Calculated properties

Compound  Case  Functional  Remark  Valence band maximum below the vacuum level [eV]
HfSn$_3$S$_8$  sheet  LDA  -  6.69
Bi2Al2As3Br3  sheet  rVV10  doubtful  5.28
GeBi2SeTe3  sheet  PBE  doubtful  4.47
Sb2Te3  sheet, +1.5% biaxial strain in its plane  HSE06  -  5.28
PtPdSe$_2$S$_2$  sheet, uniaxially strained by +1.5% along a shortest lattice vector  PBEsol+SOC  doubtful  5.70
Sb$_2$Se$_2$Te  sheet, isotropic in-plane strain of +1.5%  LAK  doubtful  5.84
SnO (tin monoxide)  sheet, isotropic in-plane strain of +2%  LDA  -  5.58
Sb$_6$SSe$_4$Te$_4$  sheet  WC  doubtful  5.34
In$_5$GaSe$_6$  sheet, isotropic in-plane strain of +1.2%  TPSS  doubtful  5.96
BaSn3O4  sheet  BLYP+SOC  doubtful  5.08
BiSbSTe2  sheet, +0.5% biaxial strain in its plane  HSE06  doubtful: the k-points may have missed a band edge, or a crossing of bands  5.59
MoSe$_2$ (molybdenum diselenide)  sheet, isotropic in-plane strain of +3%  MS2  -  5.63
ZrSnS$_4$  sheet, uniaxially strained in-plane by +2.4%, normal to a shortest lattice vector  LDA  -  6.73
As$_2$Te$_3$ (arsenic tritelluride)  sheet  PBEsol  -  4.75
Zn$_3$NiBr$_8$  sheet  LDA  -  6.49
Bi$_3$SbTe$_6$  sheet  PBEsol  -  5.24
CaHCl (calcium hydride chloride)  sheet  PBE+SOC  -  6.39
MnSb$_2$F$_{12}$  sheet, uniaxially strained in-plane by +1.5%, normal to a shortest lattice vector  PBEsol  -  7.92
In$_2$SeS  sheet  LAK  doubtful  6.60
In$_5$GaTe$_6$  sheet  LDA  -  5.61
SnPtSe2S2  sheet, +3% biaxial strain in its plane  PBE  -  5.66
GeSb$_2$Te$_4$ (GST124)  sheet  PBE0@PBE  doubtful  5.66
WCrO6  sheet, +3% biaxial strain in its plane  PBE  doubtful  9.05
GaS  sheet, on the lattice of GaSe  PBE+D3  -  6.07